{"compound": "uncovered (111) face of copper", "system": "C atom (bonded to O and Ru) of intact adsorbed tricarbonyl(1,3-cyclohexadiene)ruthenium, 1.14 nm⁻² coverage", "method": "PBEsol ΔSCF on r2SCAN+rVV10 geometries", "remark": "not checked against measurements; at best metastable, as a reacted form is lower", "core-level C 1s binding-energy shift (relative to C bonded to O and Ru in gaseous Ru(chd)(CO)3, after adding the adsorbate-free surface's work function) [eV]": -1.42}
{"compound": "amorphous In-Ga-Zn oxide (In:Ga:Zn = 2:1:2)", "system": "In atom (bonded to 6 O at 2.11 to 2.26 Å), defect-free, quenched sample 4", "method": "r2SCAN", "remark": "such values missed their lab check, which had only other elements; a learned potential made the glass", "indium-115 quadrupolar coupling C_Q [MHz]": -54, "η (EFG)": 0.61}
{"compound": "GaF3(01-12) with one added GaF3 unit", "system": "reaction Ga* + 3 F* + 3 CH4(g) → Ga(CH3)3(g) + 3 HF(g) at the added Ga atom (originally bonded to 6 F), 2.01 nm² cell", "method": "r2SCAN+rVV10", "remark": "this method missed its lab check on which materials etch", "overall ΔE per removed atom [eV]": 6.03}
{"compound": "a-InGaZnO4 (cooling rate 270 K/ps)", "system": "Zn atom (bonded to 4 O; 3.19 Å from the defect) at interstitial H (charge -1; as a hydroxyl; nearest metals Zn at 2.2 Å, Zn at 2.3 Å, In at 2.5 Å, In at 2.6 Å and In at 2.7 Å)", "method": "r2SCAN", "remark": "such values missed their lab check; a learned potential made the glass; metals trap two of the electrons, and in HSE06 such forms are almost never as stable as charge +1; includes a lasting rearrangement of the glass", "QCC C_Q for Zn-67 [MHz]": 35.7, "η (EFG)": 0.30}
{"compound": "MoCp(CO)2(NO) adsorbed on Mo(110)", "method": "rev-vdW-DF2", "remark": "some starts fell apart, so it may be short-lived", "shortest adsorbate-surface Mo-Mo bond length [Å]": 2.80, "minimum adsorbate–surface C–Mo distance [Å]": 2.20, "minimum adsorbate–surface O–Mo distance [Å]": 2.09, "minimum adsorbate–surface N–Mo distance [Å]": 2.09, "max. Mo-C bond length (adsorbate) [Å]": 2.35, "d_C–C of the adsorbed species [Å]": 1.43}
{"compound": "intermetallic Al3Zr", "space_group": "I4/mmm", "system": "Mg-for-Al substitution, D0_23-ordered, aluminum site at Wyckoff 4c", "method": "r2SCAN", "relaxation volume V_rel calculated with a supercell of 200 lattice sites [Å3]": 4.9, "distance from the point-defect atom to the closest aluminum atom [Å]": 2.85, "Bader charge on the Mg point-defect atom [e]": 1.49}
{"compound": "GaN", "space_group": "P63mc", "system": "wurtzite structure, in biaxial tension in (10-10), equal strains in the plane, free along its normal", "method": "r2SCAN", "out-of-plane strain at 12% biaxial strain [%]": -5.7}
{"compound": "Ru at an Zr site in a-Ni50Zr50", "system": "averaged over sites", "method": "RPBE on r2SCAN geometries", "remark": "the same calculation in r2SCAN missed its lab check; a learned potential made the glass; only 1 site gave a value; sites were chosen for an easy hop of the host's atom", "vacancy-mechanism activation energy referenced to Zr self-diffusion, ΔEm − Eb with Eb positive for attraction [eV]": 0.90}
{"compound": "sublimation 1/2 Ga2(C8H15N2)2(Et)4(s) → GaC12H25N2(g) (C8H15N2 has SMILES CCC(C)N=C1CCC[N-]1)", "system": "molecular crystal, P21/c symmetry, primitive-cell Z = 2, hypothetical structure with the Al analogue as template", "method": "rev-vdW-DF2", "remark": "this method missed its lab check on differences between like compounds; this functional's sublimation energies depend on the pseudopotentials", "vibrationless sublimation energy Δ_subE at 0 K [kJ mol⁻¹]": 125.9, "ΔH_sub(298 K) [kJ mol⁻¹]": 120.3}
{"compound": "aqueous conversion of [Cu(CO3)(H2O)4] (distorted octahedral, doublet, ligand bound by 2 O) to [Cu(CO3)(H2O)2] (square planar, doublet, ligand bound by 2 O)", "system": "balanced by liquid water; ligand, in any protonation state: carbonate", "method": "PBE0-D3(BJ)/SMD//B3LYP-D4 with no outer waters", "remark": "not checked against measurements", "standard Gibbs energy change at 25 °C [kJ mol⁻¹]": -4.9}
{"compound": "isolated system of one neutral xenon atom and one neutral osmium atom", "system": "energies in the center-of-mass system, collision at zero impact parameter, lowest state found", "method": "scalar-relativistic Hartree-Fock", "remark": "not checked against measurements; lacks spin-orbit coupling, which matters here", "minimum internuclear distance at a collision energy of 1 eV [Å]": 2.826, "minimum internuclear distance at a collision energy of 3 eV [Å]": 2.305, "minimum internuclear distance at a collision energy of 10 eV [Å]": 1.919, "minimum internuclear distance at a collision energy of 30 eV [Å]": 1.609, "minimum internuclear distance at a collision energy of 100 eV [Å]": 1.296}
{"compound": "Cl loss from adsorbed MoO(NH3)Cl4 to give MoO(NH3)Cl3* and Cl* on β-Mo2N(001) with Mo/N termination", "method": "harmonic transition-state theory on rev-vdW-DF2", "remark": "this method missed its lab check on barriers", "log₁₀ of the forward rate constant kf (s⁻¹) at 200 °C": 6.5, "log₁₀ of the forward rate constant kf (s⁻¹) at 300 °C": 7.4, "log₁₀ of the forward rate constant kf (s⁻¹) at 400 °C": 8.1, "log10 of the reverse reaction rate per site in s⁻¹ at unit coverages and 300 °C": -13.3}